Relaxed structures from a DFT study of Fe on Ga's site at the As core of the Lomer edge dislocation in GaAs (F-43m)

They can include metastable forms and reference structures, such as a clean host or a free molecule. Learned potentials proposed many of the starting structures, and made any amorphous part.

The defect in the dipole's cell (As280FeGa279, net moment 3.5 μB), relaxed in r2SCAN:
560
Lattice="19.9079 -20.1493 -2.0116 19.9108 20.1493 1.9971 0 0 16.0337" pbc="T T T"
Ga 19.951 -17.999 -0.011
As 22.047 -16.562 -0.01
As 18.083 -16.496 -0.005
Ga 24.438 -12.284 -0.011
Ga 20.448 -12.247 -0.009
Ga 16.55 -12.144 -0.009
Ga 12.634 -11.98 -0.008
As 26.516 -10.884 -0.011
As 18.536 -10.753 -0.008
As 22.46 -10.81 -0.01
As 10.617 -10.671 -0.005
As 14.641 -10.677 -0.008
Ga 8.625 -6.673 -0.002
Ga 12.602 -6.673 -0.007
Ga 16.507 -6.563 -0.008
Ga 20.379 -6.476 -0.009
Ga 24.392 -6.464 -0.01
Ga 28.484 -6.369 -0.011
Ga 32.579 -6.369 -0.011
As 10.614 -5.364 -0.004
As 6.719 -5.224 -0.002
As 14.509 -5.224 -0.006
As 18.364 -5.037 -0.008
As 22.327 -5.026 -0.009
As 26.367 -4.971 -0.01
As 34.681 -4.962 -0.012
As 30.53 -4.845 -0.011
Ga 9.396 -1.242 -0.005
Ga 11.83 -1.243 -0.003
Ga 5.549 -0.822 -0.002
Ga 15.679 -0.823 -0.006
Ga 1.538 -0.738 -0.001
Ga 19.695 -0.741 -0.007
Ga 23.733 -0.695 -0.008
Ga 37.304 -0.661 -0.014
Ga 27.841 -0.599 -0.01
Fe 33.307 -0.641 -0.012
Ga 32.261 2.648 1.936
As 19.543 -19.401 1.992
Ga 18.298 -15.091 1.997
Ga 22.261 -15.141 1.994
As 20.334 -13.667 1.996
As 24.35 -13.738 1.993
As 16.474 -13.52 1.995
Ga 18.539 -9.361 1.996
Ga 22.465 -9.365 1.994
Ga 26.508 -9.392 1.993
Ga 10.615 -9.33 1.999
Ga 14.633 -9.332 1.996
As 8.605 -8.015 2.002
As 12.627 -8.015 1.997
As 16.584 -7.932 1.996
As 20.478 -7.899 1.995
As 24.472 -7.927 1.994
As 28.516 -7.874 1.992
Ga 10.611 -4.032 2
Ga 6.834 -3.863 2.003
Ga 14.39 -3.863 1.998
Ga 18.168 -3.625 1.996
Ga 22.142 -3.594 1.995
Ga 26.241 -3.51 1.993
Ga 34.783 -3.5 2
Ga 30.571 -3.354 2.006
As 8.786 -2.517 1.998
As 12.439 -2.518 2.003
As 5.11 -2.215 2.001
As 16.116 -2.214 1.998
As 20.055 -2.147 1.997
As 24.067 -2.116 1.995
As 36.972 -2.111 1.982
As 28.239 -2.02 1.989
As 32.794 -2.008 1.971
Ga 8.184 1.907 2
Ga 13.043 1.906 2.001
Ga 4.055 2.099 2.002
Ga 17.177 2.096 1.999
Ga 21.194 2.147 1.997
Ga 25.134 2.207 1.993
Ga 35.945 2.211 1.959
Ga 28.793 2.682 1.977
As 10.616 3.103 2.001
As 6.243 3.465 2
As 14.99 3.461 2.001
As 19.097 3.582 2
As 23.07 3.639 1.998
As 26.771 3.938 1.995
As 34.279 3.922 1.988
As 30.538 4.267 1.987
Ga 8.604 7.719 2.001
Ga 12.632 7.718 2
Ga 16.704 7.864 2
Ga 20.696 7.899 1.999
Ga 24.592 8.01 1.996
Ga 28.511 8.17 1.993
As 10.618 9.242 2.001
As 14.628 9.264 2
As 18.683 9.335 2
As 22.605 9.397 1.998
As 26.504 9.473 1.996
Ga 24.632 13.587 1.997
Ga 16.745 13.691 1.999
Ga 20.758 13.677 1.998
As 18.811 15.125 1.998
As 22.775 15.112 1.997
Ga 19.941 -18.004 3.997
As 22.039 -16.565 3.997
As 18.066 -16.51 3.997
Ga 24.437 -12.284 3.998
Ga 20.447 -12.248 4
Ga 16.548 -12.144 3.998
Ga 12.633 -11.979 4.001
As 26.515 -10.885 3.997
As 18.534 -10.754 4
As 22.459 -10.811 3.999
As 10.617 -10.671 4.004
As 14.64 -10.676 4
Ga 8.625 -6.673 4.007
Ga 12.601 -6.674 4.001
Ga 16.507 -6.563 4
Ga 20.378 -6.476 4
Ga 24.39 -6.465 3.998
Ga 28.476 -6.38 4
Ga 32.579 -6.38 4
As 10.614 -5.364 4.004
As 6.719 -5.224 4.006
As 14.509 -5.224 4.003
As 18.363 -5.037 4
As 22.326 -5.026 4
As 26.365 -4.973 3.996
As 34.688 -4.978 3.997
As 30.523 -4.864 3.999
Ga 9.394 -1.241 4.003
Ga 11.829 -1.243 4.005
Ga 5.543 -0.823 4.006
Ga 15.68 -0.823 4.002
Ga 1.526 -0.74 4.004
Ga 19.698 -0.742 4.001
Ga 23.739 -0.697 3.998
Ga 37.3 -0.695 3.984
Ga 27.836 -0.62 3.991
Ga 33.205 -0.646 3.983
As 7.744 0.524 4.003
As 13.483 0.523 4.006
As 3.669 0.695 4.005
As 17.558 0.693 4.003
As 21.592 0.746 4.001
As 25.631 0.82 3.998
As 35.413 0.825 3.976
As 31.773 1.347 3.982
As 29.286 1.353 3.991
Ga 10.617 4.632 4.005
Ga 6.406 4.909 4.004
Ga 14.827 4.906 4.005
Ga 18.881 5.006 4.003
Ga 22.85 5.054 4.001
Ga 26.68 5.308 3.997
Ga 34.37 5.297 3.986
Ga 30.533 5.569 3.987
As 8.584 6.211 4.005
As 12.65 6.21 4.005
As 16.792 6.407 4.005
As 20.812 6.475 4.003
As 24.665 6.635 4.001
As 28.522 6.835 3.996
As 32.538 6.838 3.994
Ga 10.62 10.749 4.005
Ga 14.637 10.757 4.004
Ga 18.677 10.783 4.003
Ga 22.601 10.791 4.002
Ga 26.508 10.818 4
As 16.671 12.222 4.002
As 24.557 12.218 4.001
As 12.629 12.274 4.003
As 20.662 12.251 4.002
Ga 22.967 16.525 4.001
Ga 18.988 16.563 4
As 21.082 18.003 3.998
As 19.544 -19.402 6.004
Ga 18.289 -15.1 6.003
Ga 22.257 -15.143 6.002
As 20.328 -13.673 6.002
As 24.347 -13.74 6.001
As 16.475 -13.518 6.005
Ga 18.538 -9.362 6.004
Ga 22.464 -9.365 6.002
Ga 26.506 -9.396 6.002
Ga 10.615 -9.33 6.008
Ga 14.633 -9.332 6.005
As 8.605 -8.015 6.011
As 12.626 -8.015 6.006
As 16.584 -7.932 6.005
As 20.477 -7.9 6.004
As 24.471 -7.927 6.002
As 28.513 -7.88 6.002
Ga 10.611 -4.032 6.008
Ga 6.835 -3.862 6.011
Ga 14.39 -3.863 6.006
Ga 18.168 -3.625 6.004
Ga 22.141 -3.595 6.003
Ga 26.235 -3.518 6.001
Ga 34.82 -3.523 6
Ga 30.535 -3.369 6.001
As 8.786 -2.516 6.006
As 12.439 -2.517 6.011
As 5.11 -2.215 6.01
As 16.116 -2.214 6.007
As 20.055 -2.147 6.005
As 24.067 -2.115 6.003
As 36.98 -2.114 5.995
As 28.233 -2.021 6
As 32.822 -2.024 6.007
Ga 8.181 1.907 6.008
Ga 13.044 1.906 6.009
Ga 4.049 2.097 6.01
Ga 17.179 2.096 6.007
Ga 21.195 2.146 6.005
Ga 25.135 2.205 6.003
Ga 35.915 2.198 5.984
Ga 28.796 2.683 5.996
Ga 32.259 2.676 5.99
As 10.615 3.103 6.008
As 6.239 3.464 6.008
As 14.99 3.461 6.01
As 19.098 3.582 6.008
As 23.072 3.638 6.006
As 26.772 3.937 6.002
As 34.28 3.933 5.997
As 30.529 4.28 5.999
Ga 8.603 7.718 6.009
Ga 12.632 7.717 6.009
Ga 16.705 7.863 6.009
Ga 20.697 7.899 6.007
Ga 24.592 8.01 6.005
Ga 28.512 8.169 6
As 10.617 9.24 6.008
As 14.628 9.262 6.008
As 18.683 9.334 6.008
As 22.605 9.397 6.006
As 26.505 9.472 6.004
Ga 24.632 13.586 6.006
Ga 16.755 13.681 6.008
Ga 20.76 13.676 6.006
As 18.813 15.125 6.004
As 22.776 15.112 6.005
Ga 19.941 -18.004 8.011
As 22.039 -16.565 8.007
As 18.066 -16.51 8.01
Ga 24.436 -12.286 8.005
Ga 20.446 -12.249 8.005
Ga 16.548 -12.144 8.011
Ga 12.633 -11.979 8.012
As 26.513 -10.888 8.005
As 18.534 -10.754 8.008
As 22.459 -10.811 8.005
As 10.617 -10.671 8.013
As 14.64 -10.676 8.009
Ga 8.625 -6.673 8.015
Ga 12.601 -6.674 8.01
Ga 16.507 -6.563 8.009
Ga 20.378 -6.476 8.007
Ga 24.389 -6.467 8.007
Ga 28.474 -6.382 8.006
Ga 32.581 -6.383 8.005
As 10.614 -5.364 8.013
As 6.719 -5.224 8.015
As 14.509 -5.224 8.011
As 18.363 -5.037 8.009
As 22.326 -5.026 8.008
As 26.364 -4.973 8.006
As 34.689 -4.978 8.005
As 30.526 -4.861 8.006
Ga 9.394 -1.241 8.012
Ga 11.829 -1.242 8.014
Ga 5.543 -0.823 8.015
Ga 15.681 -0.823 8.011
Ga 1.527 -0.742 8.016
Ga 19.699 -0.742 8.01
Ga 23.739 -0.698 8.008
Ga 37.308 -0.7 8.003
Ga 27.833 -0.622 8.007
Ga 33.226 -0.622 8.004
As 7.743 0.524 8.012
As 13.483 0.523 8.014
As 3.668 0.694 8.014
As 17.558 0.693 8.011
As 21.592 0.746 8.01
As 25.63 0.82 8.009
As 35.421 0.823 8.002
As 31.77 1.348 8.005
As 29.283 1.351 8.006
Ga 10.616 4.631 8.013
Ga 6.403 4.908 8.012
Ga 14.827 4.906 8.013
Ga 18.882 5.005 8.012
Ga 22.851 5.053 8.01
Ga 26.681 5.307 8.007
Ga 34.373 5.301 8.003
Ga 30.529 5.576 8.005
As 8.582 6.21 8.012
As 12.65 6.209 8.013
As 16.792 6.406 8.013
As 20.812 6.475 8.012
As 24.666 6.633 8.009
As 28.519 6.839 8.007
As 32.538 6.839 8.004
Ga 10.618 10.744 8.014
Ga 14.639 10.752 8.013
Ga 18.68 10.78 8.013
Ga 22.602 10.791 8.01
Ga 26.509 10.817 8.009
As 16.674 12.217 8.012
As 24.558 12.216 8.009
As 12.63 12.268 8.013
As 20.662 12.25 8.01
Ga 22.968 16.525 8.009
Ga 18.996 16.556 8.009
As 21.082 18.003 8.007
As 19.543 -19.401 10.016
Ga 18.297 -15.091 10.011
Ga 22.261 -15.141 10.01
As 20.333 -13.668 10.009
As 24.35 -13.739 10.009
As 16.474 -13.52 10.014
Ga 18.539 -9.361 10.012
Ga 22.464 -9.366 10.01
Ga 26.506 -9.396 10.009
Ga 10.615 -9.33 10.017
Ga 14.633 -9.332 10.013
As 8.605 -8.015 10.019
As 12.627 -8.015 10.014
As 16.584 -7.932 10.013
As 20.477 -7.899 10.012
As 24.471 -7.928 10.011
As 28.513 -7.881 10.009
Ga 10.611 -4.032 10.017
Ga 6.835 -3.863 10.02
Ga 14.39 -3.863 10.014
Ga 18.168 -3.625 10.013
Ga 22.141 -3.595 10.012
Ga 26.234 -3.518 10.012
Ga 34.82 -3.523 10.01
Ga 30.535 -3.369 10.01
As 8.786 -2.517 10.015
As 12.439 -2.518 10.02
As 5.11 -2.215 10.019
As 16.116 -2.214 10.015
As 20.055 -2.147 10.014
As 24.067 -2.115 10.013
As 36.98 -2.114 10.011
As 28.233 -2.021 10.013
As 32.822 -2.024 10.001
Ga 8.181 1.907 10.017
Ga 13.044 1.906 10.018
Ga 4.049 2.097 10.019
Ga 17.179 2.096 10.015
Ga 21.195 2.146 10.014
Ga 25.135 2.205 10.015
Ga 35.915 2.198 10.019
Ga 28.796 2.683 10.016
Ga 32.259 2.676 10.019
As 10.614 3.102 10.017
As 6.239 3.464 10.016
As 14.99 3.46 10.018
As 19.098 3.582 10.016
As 23.072 3.639 10.015
As 26.773 3.936 10.012
As 34.28 3.934 10.01
As 30.529 4.28 10.011
Ga 8.602 7.716 10.017
Ga 12.632 7.715 10.017
Ga 16.706 7.861 10.017
Ga 20.697 7.898 10.016
Ga 24.592 8.01 10.013
Ga 28.512 8.169 10.013
As 10.617 9.238 10.017
As 14.629 9.26 10.017
As 18.685 9.333 10.017
As 22.606 9.397 10.014
As 26.505 9.472 10.014
Ga 24.633 13.586 10.013
Ga 16.757 13.678 10.016
Ga 20.761 13.674 10.015
As 18.814 15.124 10.015
As 22.776 15.112 10.013
Ga 19.95 -17.999 12.019
As 22.047 -16.562 12.014
As 18.083 -16.497 12.013
Ga 24.438 -12.284 12.014
Ga 20.448 -12.247 12.015
Ga 16.55 -12.144 12.018
Ga 12.634 -11.98 12.021
As 26.515 -10.885 12.015
As 18.536 -10.753 12.016
As 22.46 -10.81 12.014
As 10.617 -10.671 12.021
As 14.641 -10.677 12.017
Ga 8.625 -6.673 12.023
Ga 12.602 -6.674 12.018
Ga 16.507 -6.564 12.017
Ga 20.378 -6.476 12.016
Ga 24.389 -6.466 12.015
Ga 28.475 -6.381 12.012
Ga 32.579 -6.379 12.011
As 10.614 -5.364 12.021
As 6.719 -5.224 12.023
As 14.509 -5.224 12.019
As 18.363 -5.037 12.017
As 22.326 -5.026 12.016
As 26.365 -4.973 12.017
As 34.688 -4.977 12.014
As 30.522 -4.865 12.012
Ga 9.394 -1.241 12.021
Ga 11.829 -1.243 12.022
Ga 5.543 -0.823 12.024
Ga 15.68 -0.823 12.019
Ga 1.526 -0.74 12.027
Ga 19.698 -0.742 12.018
Ga 23.739 -0.697 12.019
Ga 37.3 -0.695 12.021
Ga 27.836 -0.62 12.023
Ga 33.204 -0.645 12.025
As 7.744 0.524 12.021
As 13.482 0.523 12.023
As 3.669 0.695 12.024
As 17.558 0.693 12.02
As 21.591 0.746 12.019
As 25.63 0.82 12.019
As 35.413 0.825 12.028
As 31.774 1.349 12.027
As 29.287 1.353 12.021
Ga 10.616 4.632 12.021
Ga 6.405 4.908 12.021
Ga 14.827 4.906 12.022
Ga 18.881 5.006 12.02
Ga 22.85 5.053 12.02
Ga 26.68 5.308 12.017
Ga 34.371 5.297 12.021
Ga 30.532 5.57 12.022
As 8.583 6.21 12.021
As 12.65 6.209 12.022
As 16.792 6.407 12.022
As 20.812 6.475 12.021
As 24.665 6.634 12.017
As 28.522 6.835 12.017
As 32.538 6.838 12.014
Ga 10.618 10.744 12.021
Ga 14.639 10.752 12.021
Ga 18.68 10.78 12.021
Ga 22.602 10.79 12.019
Ga 26.508 10.818 12.018
As 16.673 12.218 12.021
As 24.557 12.217 12.018
As 12.63 12.268 12.021
As 20.662 12.25 12.02
Ga 22.968 16.525 12.018
Ga 18.996 16.556 12.021
As 21.082 18.003 12.018
As 19.562 -19.398 14.021
Ga 18.299 -15.09 14.02
Ga 22.262 -15.14 14.019
As 20.335 -13.667 14.019
As 24.351 -13.738 14.018
As 16.476 -13.519 14.022
Ga 18.539 -9.361 14.021
Ga 22.465 -9.365 14.019
Ga 26.508 -9.392 14.019
Ga 10.615 -9.33 14.025
Ga 14.633 -9.332 14.021
As 8.605 -8.015 14.027
As 12.627 -8.015 14.023
As 16.584 -7.932 14.021
As 20.478 -7.899 14.02
As 24.472 -7.927 14.019
As 28.516 -7.874 14.02
Ga 10.611 -4.032 14.025
Ga 6.834 -3.863 14.028
Ga 14.39 -3.863 14.022
Ga 18.168 -3.625 14.021
Ga 22.142 -3.594 14.02
Ga 26.241 -3.511 14.02
Ga 34.783 -3.498 14.012
Ga 30.571 -3.355 14.005
As 8.786 -2.517 14.024
As 12.44 -2.518 14.028
As 5.11 -2.215 14.028
As 16.116 -2.214 14.024
As 20.055 -2.147 14.022
As 24.067 -2.116 14.022
As 36.971 -2.11 14.025
As 28.239 -2.02 14.024
As 32.792 -2.007 14.037
Ga 8.184 1.907 14.025
Ga 13.043 1.906 14.026
Ga 4.054 2.099 14.027
Ga 17.177 2.096 14.024
Ga 21.193 2.147 14.023
Ga 25.134 2.207 14.025
Ga 35.944 2.21 14.045
Ga 28.793 2.681 14.034
As 10.616 3.103 14.026
As 6.243 3.465 14.025
As 14.99 3.461 14.027
As 19.097 3.582 14.025
As 23.07 3.639 14.024
As 26.772 3.938 14.019
As 34.279 3.922 14.02
As 30.538 4.268 14.023
Ga 8.603 7.718 14.026
Ga 12.632 7.717 14.025
Ga 16.705 7.863 14.026
Ga 20.696 7.899 14.025
Ga 24.592 8.01 14.022
Ga 28.511 8.17 14.02
As 10.618 9.241 14.026
As 14.628 9.262 14.026
As 18.683 9.334 14.026
As 22.605 9.397 14.023
As 26.504 9.473 14.021
Ga 24.632 13.586 14.022
Ga 16.754 13.682 14.025
Ga 20.76 13.675 14.024
As 18.813 15.125 14.025
As 22.776 15.112 14.022
Ga 32.261 2.65 14.074
As 7.748 0.525 16.029
As 13.482 0.523 16.031
As 3.678 0.696 16.031
As 17.556 0.693 16.028
As 21.587 0.747 16.027
As 25.622 0.817 16.026
As 35.422 0.841 16.02
As 31.808 1.229 16.021
As 29.303 1.351 16.023
Ga 10.617 4.632 16.03
Ga 6.407 4.909 16.03
Ga 14.826 4.906 16.03
Ga 18.881 5.006 16.029
Ga 22.85 5.054 16.027
Ga 26.679 5.307 16.024
Ga 34.374 5.295 16.02
Ga 30.529 5.571 16.022
As 8.584 6.212 16.03
As 12.65 6.21 16.03
As 16.792 6.407 16.03
As 20.811 6.476 16.029
As 24.665 6.634 16.026
As 28.52 6.837 16.024
As 32.539 6.836 16.021
Ga 10.62 10.749 16.03
Ga 14.637 10.757 16.029
Ga 18.677 10.783 16.03
Ga 22.601 10.791 16.027
Ga 26.508 10.818 16.026
As 16.671 12.222 16.031
As 24.557 12.218 16.026
As 12.629 12.274 16.031
As 20.662 12.25 16.028
Ga 22.967 16.526 16.026
Ga 18.988 16.563 16.03
As 21.081 18.003 16.027
